crystal; functional; remark; result
SrS(100) with a TbAs(100) overlayer; r2SCAN+rVV10; this method failed a lab check: work of separation; separation work 1.37 J/m²
Ni(001) deposited on Ca-terminated CaSnO3(010) (orthorhombic perovskite structure); r2SCAN+rVV10; this method failed a lab check: a work of adhesion's change between two substrates; "ideal work of separation (W_sep) 1.37 J/m²; work of adhesion W_ad (at most 2γ_metal) 1.37 J/m²; contact angle 122 °"
CuBSe2(103) with a CdF2(110) overlayer, lattice match 3; r2SCAN+rVV10; -; "separation work 0.526 J/m²; d_min (film–substrate) 2.07 Å; interface dipole -0.489 eV"
AlP(110) with a MgAl2C2(10-11) overlayer; r2SCAN+rVV10; -; "separation work 0.872 J/m²; d_min (film–substrate) 2.07 Å; interface dipole -1.48 eV"